Computed values

formula	system	method	remark	E_bind (>0 if bound) with respect to 2 separate H_i at 5.2 Å inside a-Al2O3, EF at the a-InGaZnO4 conduction-band minimum [eV]
oxygen vacancy with 2 incorporated hydrogen atoms near the interface of amorphous Al2O3 on amorphous InGaZnO4	5.1 Å deep in a-Al2O3, measured from interface 1	DFT-r2SCAN	one site in one model; a nearby site is lower; a lower state of another sort isn't counted; a lower structure may be missing; not checked against measurements	0.22